DFT results

compound	symmetry	case	functional	result
HgBeSe2	I-42d	-	Boltzmann equation in r2SCAN	off-diagonal share of the lattice thermal conductivity at room temperature from r2SCAN Boltzmann transport 8.29 %; ratio of κL in the most conductive direction to that in the least conductive at room temperature (Boltzmann transport, r²SCAN) 1.13; lowest directional κL at room temperature (r2SCAN, phonon BTE) 1.40 W/m·K; mean relative phonon linewidth at room temperature (BTE, r2SCAN) 3.19 %; mean κ_lat at room temperature obtained by solving the phonon Boltzmann equation with r2SCAN force constants 1.51 W/m·K; isotropically averaged lattice contribution to the thermal conductivity for a crystallite size of 20 nm at room temperature (DFT, r2SCAN) 0.654 W/m·K
SbSc3Te2	Immm	-	Ziman's formula (on r2SCAN's electron-phonon coupling, with PBEsol's spin-orbit correction)	temperature coefficient of the phonon-limited resistivity at room temperature (r2SCAN, with any spin-orbit correction) 0.357 % per K
Fe2Co3Ge	P-3m1	-	phonons alone in PBEsol, with the spins held in order, at 300 K	resistivity due to electron-phonon scattering at room temperature 7.93 uOhm cm; phonon-limited electron mean free path at room temperature 20.4 nm
AlHf4P	P4/mcc	spin-orbit: if heavy	the Boltzmann equation for a metal (r2SCAN, scaled by Ziman's formula, with PBEsol's spin-orbit correction)	phonon-limited resistivity at 77 K from the Ziman formula (r2SCAN, including any spin-orbit correction) 5.75 uOhm cm
CuDySn2	P4/nmm	-	r²SCAN	mass density 8.68 g cm⁻³; ΔE vs. competing phases 28 meV per atom; electronic density of states at the Fermi level N(EF) 0.41 per eV per atom
Ga6La4O15	Ima2	-	r²SCAN	maximum electromechanical coupling coefficient k_t² 1.3 %; d33,max 10.2 pC/N; maximum longitudinal piezoelectric stress coefficient 0.70 C/m2; largest thin-film transverse piezoelectric coefficient e31,f 1.28 C/m2; largest g33 over all crystal orientations 51.0 mV m/N; (e31,f²/ε)_max 7.9 GPa
LaRhSn	P-62m	-	Eliashberg theory (on r2SCAN's linear response, with PBEsol's spin-orbit correction)	r2SCAN superconducting coherence length in the clean limit, including any spin-orbit correction 25 nm; λ⟨ω²⟩ (r2SCAN, with any SOC correction) 139 meV²; ω_log (r2SCAN, with any SOC correction) 10.7 meV
BaCa2Sb2(10-12) surface	P-3m1	-	r2SCAN+rVV10	surface energy σ 0.63 J/m^2
AgAlMg2S4	I-42m	-	r2SCAN+rVV10	cell volume per atom 21.7 A^3/atom
Fe17Mn12	I-43m	-	r2SCAN+DMFT at 600 K with a fixed double counting	resistivity change with the assumed scattering rate scaled by 0.1 4 %; paramagnetic-state power factor at 600 K from dynamical mean-field theory 1.0 μW/(cm K²); electronic contribution to the thermal conductivity of the paramagnetic phase at 600 K (DMFT) 13.8 W/m·K
F5FeNa2	C2/c	-	r2SCAN+U with the gap of HSE06, with independent particles	film extinction coefficient at 193 nm 0.42; film refractive index at 193 nm 1.75
BaCdFSb	P4/nmm	-	r²SCAN	bulk elastic modulus 43 GPa
orthorhombic antiperovskite OSiSr3	-	-	HSE	E_form -1.36 eV atom⁻¹
HfN4Zr2	Pnma	-	r²SCAN	bulk elastic modulus 223 GPa
NiO6TeTi	P4_2nm	temperature: 300	r2SCAN+U	four-phonon contribution to the total scattering rate of heat-carrying phonons at room temperature (BTE, r2SCAN+U) 2.9 %; phonon mean free path at 50% cumulative lattice thermal conductivity at room temperature (BTE, r2SCAN+U) 82.5 nm
MgP4Rh6	P-6m2	-	r²SCAN	mass density 8.42 g cm⁻³; ΔE vs. competing phases 32 meV per atom; crystal binding energy relative to isolated atoms 5.16 eV atom⁻¹; electronic density of states at the Fermi level N(EF) 0.40 per eV per atom